First-principles data

PET-MAD-S 1.6 (machine-learned potential) gives AlInCu₂O₄ (No. 12) (-1.6% [010] uniaxial strain) a total energy per atom referenced to zero strain of 1.851 meV per atom and an applied uniaxial stress (σ > 0 for tension) of -3.143 GPa.
WC predicts that K₂HF (No. 123) has a theoretical lowest direct bandgap of 3.975 eV.
PBEsol gives MgPbSe₂ (No. 166) a formation enthalpy of -0.87 eV per atom.
PBEsol gives Ba2ScNbO6 (Amm2) a theoretical band gap of 1.40 eV.